Calculated properties

According to PBE0-D3(BJ)//ωB97X-D3(BJ), the reactant complex of the gas-phase ligand exchange Hf(CH3)Cl3 + Al(CH3)3 → Hf(CH3)2Cl2 + Al(CH3)2Cl (singlet) (remark: not checked against measurements) has an enthalpy at 298 K relative to the separated reactants of -81.6 kJ/mol.

At the ωB97M-V//ωB97X-D3(BJ) level, the gas-phase reaction Rh(C$_{2}$H$_{4}$)$_{2}$(acac) + HBr → RhH(C$_{2}$H$_{4}$)$_{2}$(acac)Br (acac: acetylacetonate) (remark: this method missed its lab check on activation energies; part of the path wasn't followed, so the barrier may be higher) shows an activation enthalpy at 298 K (from separated reactants, singlet path) of 35.1 kJ/mol.

At the PBE0-D3(BJ)/SMD//B3LYP-D4 level, the aqueous oxidation of the Si-H bond of SiF3-H by peracetic acid with HF (3 extra explicit H2O, preassociated etchant at 1 mol/L, multistep oxidation) (remark: this method missed its lab check) shows a Gibbs energy of the product complex relative to the separated reactants (25 °C) of -458.3 kJ/mol.

According to PBEsol on HSE06 geometries, C on O's site next to interstitial Cu in α-quartz SiO2 [P3221] (charge +2, spin 1/2, about C1 symmetry, nucleus: O with 2 Si at 1.60 to 1.61 Å, 2.67 Å from the atom with the most spin) (remark: may be spin-contaminated) has an isotropic ¹⁷O hyperfine coupling a of -21.8 MHz, an axial ¹⁷O hyperfine coupling b (A∥ = a + 2b) of -5.41 MHz, a quadrupole coupling eQVzz/h of ¹⁷O of -4.51 MHz and a net spin on the atom (in its Voronoi cell) of 0.034 electrons.

According to DFT (r2SCAN), an In atom (bonded to 6 O; to 5 O without the defect; 3.45 Å from the defect) at an O vacancy with one H 3.8 Å away (charge -1; as H on metal; the missing O was bonded to 3 In; the metals nearest to the vacant site are In at 1.8 Å, In at 1.9 Å, In at 2.2 Å, In at 3.5 Å and In at 3.5 Å) in amorphous In2O3 (remark: not checked against measurements; a learned potential made the glass; it may ionize in a larger cell; metals trap two of the electrons, and in HSE06 such forms are almost never as stable as charge +1; without the cell's charged background, about 0.2 eV higher per unit of positive charge; with the core hole its sign may differ) has an initial-state In 1s binding-energy shift (relative to its element's mean in the defect-free film) of -0.10 eV and an initial-state In 1s binding-energy shift (relative to the same atom without the defect) of -0.11 eV.

At the rev-vdW-DF2 level, the band of the torsion of CH3 bonded to N (6 modes per cell) at the reacting site after the step Ti(NMe2)4 → Ti(NMe2)3* + NMe2* on Ru(0001) (clean) (lateral cell size 1.0 nm²) (remark: not checked against measurements; the product may have lower forms) shows an infrared intensity (per cell, field normal to the surface) of 5.9 km/mol.

According to DFT (r2SCAN), an NbOI2-type monolayer of TaOClI (Cl and I on alternate bridges, with the metals paired across Cl) (relaxed from a polar start) (remark: not checked against measurements; it has no polar well) has a lattice constant along the metal-oxygen chain axis of 3.856 Å, a lattice constant along the halogen-bridged axis of 7.154 Å, a thickness between its outer atomic planes of 3.93 Å and a metal dimerization (long minus short metal-metal distance across the halogen bridges) of 1.334 Å.

At the r2SCAN+rVV10 level, O3 adsorbed on GaN(10-10), with one NH2 on each top Ga and one H on each top N (coverage 1.01 per nm², intact) (remark: at best metastable, as a reacted form is lower in r2SCAN+rVV10) shows a net Bader charge on the adsorbate of -0.36 e and a vacuum level shift on adsorption of 0.26 eV.

According to RPBE//rev-vdW-DF2, SiH$_{3}$Cl adsorbed on the mixed nickel/silicon-terminated (111) face of NiSi already covered with 2.6 PF$_{3}$ species per square nanometer (simulation cell of 1.16 nm² in the surface plane) (remark: the same calculation in rev-vdW-DF2 missed its lab check on clean surfaces; an adsorbed state may be short-lived) has an adsorption energy (negative if bound) of 0.46 eV and a change in adsorption energy from the clean surface (positive if weaker) of 0.28 eV.

At the hybrid DFT (HSE06) level, interstitial fluorine near the interface between amorphous Al$_{2}$O$_{3}$ and the underlying amorphous InGaZn$_{4}$O$_{7}$ (0.3 Å into amorphous Al$_{2}$O$_{3}$ from interface 1, bonded to 2 Al at charge +3 and to 1 Al + 1 Zn at charge -1) (remark: one site in one model; this method missed its lab check) shows an isotropic O-17 hyperfine coupling of the atom with the most spin (charge state 0) of -52.8 MHz.

At the HSE06 on r2SCAN geometries level, a Ga atom (neighbours O at 1.83, 1.83 and 1.84 Å; H at 1.68 Å; nearest metal Ga at 3.00 Å; 1.68 Å from the defect) at an O vacancy holding two H (charge +2; as one H on metal and a hydroxyl; the missing O was bonded to 3 Ga; nearest metals Ga at 2.0 Å, Ga at 2.1 Å, Ga at 2.3 Å, Ga at 2.8 Å and Ga at 3.1 Å) in amorphous In-Ga oxide (In:Ga = 1:2) (remark: such values missed their lab check; a learned potential made the glass) shows a quadrupole coupling C_Q of ⁷¹Ga of -13.2 MHz and a field-gradient asymmetry η of 0.78.

According to harmonic transition-state theory on RPBE//rev-vdW-DF2, the surface reaction CH$_{3}$O_ads → CH$_{3}$_ads + O_ads on C54-type TiSi$_{2}$(131) terminated by both Si and Ti atoms (axis convention a < b < c) has a log10 of the forward rate constant in s⁻¹ (200 °C) of -6.1, a log10 of the forward rate constant in s⁻¹ (300 °C) of -2.9, a log10 of the forward rate constant in s⁻¹ (400 °C) of -0.7 and a log10 of the backward rate constant in s⁻¹ (300 °C, per site at unit coverages) of -9.1.